Calculated properties

CsCl-type cesium bromide; SCAN; calculated band gap 5.36 eV [experimental value: band gap 7.3 eV (CsCl type, mostly low-temperature values)]
Mg5ZnO6 in #157, neutral V(Mg) (site 1 of 2), 36 atoms per supercell; r²SCAN; average outward movement of the atoms coordinating the defect site 0.218 Å; largest displacement of a host atom 0.263 Å
Y5Sc3In4N12 in I-4m2; r²SCAN; mass density 6.302 g/cm³; ⟨d_NN⟩ 2.307 Å; lattice parameter a 4.739 Å; unit-cell parameter c 28.32 Å; mean Sc–neighbor distance (6 nearest neighbors) 2.333 Å; mean Y–neighbor distance (6 nearest neighbors) 2.381 Å
Li2AgAl in F-43m, neutral Ag-on-Li antisite (next to 4 Al and 4 Li), 32-atom cell; GGA-PBEsol; density of states within about 0.4 eV of the Fermi energy 0.320 states/eV per atom